We ran r2SCAN+rVV10 on the band of the C-C stretch of CH bonded to two C and Ru (mixed with the bend of CH bonded to two C and Ru; the lower in wavenumber of 2 such; 2 modes per cell) at the reacting site after the step O-H* + Ru(EtCp)(dmpd) → O-Ru(EtCp)* + Hdmpd (dmpd = 2,4-dimethylpentadienyl) on α-cristobalite SiO2(101) surface with 4.9 single silanol groups per nm² (1.6 nm² surface cell) (remark: the product may have lower forms) and found that its weight of the assigned motion in the band is 46 %.